Calculated properties

DFT (r2SCAN) run on Rh₂CaGe₂ in I4/mmm, Na dopant on a Ca site, 1 out of 5 finished: DOS near EF (about ±0.4 eV) = 0.320 states/eV per atom
DFT (PBEsol) run on SnMnMg in P4/nmm, In dopant on a Sn site, 1 out of 8 finished: DOS near EF (about ±0.4 eV) = 0.659 states/eV per atom, electron spin polarization in an energy window around EF = -23.65 %, total spin moment per cell = 19.03 μ_B, max. atomic spin moment ms = 2.586 μ_B